Calculations on Tl2TeO6 in No. 150 with r²SCAN yield a net magnetic moment of 0.00 μB/atom.
With PBEsol, we obtain for La2ZnSiO6 in P-1 a net magnetic moment of 0.00 μB/atom.
Calculations on CaMnB4 in Cmmm with r²SCAN yield a net magnetic moment of 0.00 μB/atom.
With r²SCAN+rVV10, we obtain for ScIn5Se3S6 in No. 185 a net magnetic moment of 0.00 μB/atom.
Calculations on KCoMn2O6 in No. 12 with r²SCAN+U yield a net magnetic moment of 0.00 μB/atom.
Calculations on BaZnSi5 in No. 62 with r²SCAN yield a net magnetic moment of 0.00 μB/atom.
Calculations on LiCa4GaAs4 in P21 with HSE06 yield a net magnetic moment of 0.00 μB/atom.
With r²SCAN+rVV10, we obtain for (CF4)(NOF3) in No. 1 a net magnetic moment of 0.00 μB/atom.
Calculations on full-Heusler Li2TlBi with r²SCAN+rVV10 yield a net magnetic moment of 0.00 μB/atom.
Calculations on Fe8Co3Ga in No. 123 with r²SCAN yield a net magnetic moment of 2.27 μB/atom.
With r²SCAN, we obtain for CoSn-type PtTl a net magnetic moment of 0.00 μB/atom.
With r²SCAN, we obtain for ZnWN2 in No. 194 a net magnetic moment of 0.00 μB/atom.
Calculations on scheelite LuVO4 with HSE06 yield a net magnetic moment of 0.00 μB/atom.
With r²SCAN, we obtain for ErNiZnSi2 in I-4m2 (remark: 4f moments left out) a net magnetic moment of 0.00 μB/atom.
With r²SCAN, we obtain for Li2O in Pn-3m a net magnetic moment of 0.00 μB/atom.
Calculations on CuBe2BS4 in No. 82 with HSE06 yield a net magnetic moment of 0.00 μB/atom.
With HSE06, we obtain for In3AlO6 in No. 148 a net magnetic moment of 0.00 μB/atom.
Calculations on Be5Te4Se in No. 44 with r²SCAN+rVV10 yield a net magnetic moment of 0.00 μB/atom.
Calculations on RhBO3 in No. 182 with r²SCAN yield a net magnetic moment of 0.00 μB/atom.
With r²SCAN, we obtain for ScTiH3 in P4/nmm (remark: the magnetic order is undecided) a net magnetic moment of 0.00 μB/atom.
Calculations on V4ZnGa9 in No. 65 with r²SCAN yield a net magnetic moment of 0.00 μB/atom.
Calculations on NaLi2ErO3 in P21/c with r²SCAN (remark: 4f moments left out) yield a net magnetic moment of 0.00 μB/atom.
With r²SCAN, we obtain for Zn2BiSb3 in P21/c a net magnetic moment of 0.00 μB/atom.
Calculations on thiogallate-type CdAl2S4 with r²SCAN+rVV10 yield a net magnetic moment of 0.00 μB/atom.